Compound  Space group  Case  Functional  Remark  Result  observed
LiAgF<sub>2</sub>  Pmn2<sub>1</sub>, #31  (100) surface, 9.4 Å thick  SCAN  doubtful: it includes the strain energy of another functional's geometry  surface energy γ 0.42 J/m2  -
titanium dioxide  P6<sub>4</sub>22, #181  -  GFN1-xTB (tight binding)  -  calculated maximum gap around the Fermi energy 3.134 eV; calculated energy separation between the highest filled and lowest empty states 3.134 eV  TiO2 (anatase, I41/amd): band gap = 3.2 eV (bulk)
Zr<sub>3</sub>Si  P4<sub>2</sub>/n, #86  -  r2SCAN  -  near-Fermi-level density of states (DOS, window half-width ≈ 0.4 eV) 0.918 states/eV per atom  -
CrB-type CaSi  Cmcm  (001) surface, 5.8 Å film  PBE  -  E<sub>vac</sub> − E<sub>F</sub> 3.48 eV  -